Computed values

Calculations on Cs2POF5 (I4mm) with GW (G0W0 from HSE06) yield a calculated electronic band gap of 8.2 eV.
With HSE06, we obtain for h-BN (P63/mmc) (+1.5% shear strain between [11-20] and [1-100]) a calculated electronic band gap of 5.5 eV. In the lab, unstrained BN (hexagonal, P63/mmc) shows a band gap of 5.95 eV (single crystal, direct, estimated from experiment).
With LDA, we obtain for hexagonal W2Nb3C5 (P-6m2) a calculated electronic band gap of 0.0 eV.
Calculations on tetragonal YZrC2 (P4/mmm) with HSE06 yield a calculated electronic band gap of 0.0 eV.